Calculated properties

At the DFT (PBE) level, a sheet of Nb4Se3S5 (remark: doubtful: it includes the strain energy of another functional's geometry) shows a ΔE_mix vs. isostructural 2D NbS₂ and 2D NbSe₂ of -4.624 meV atom⁻¹.
According to DFT (PBEsol), a sheet of Nb₄Se₅S₃ (remark: doubtful: the cell and its end members may not have kept one structure) has a ΔE_mix vs. isostructural 2D NbS₂ and 2D NbSe₂ of -6.555 meV atom⁻¹.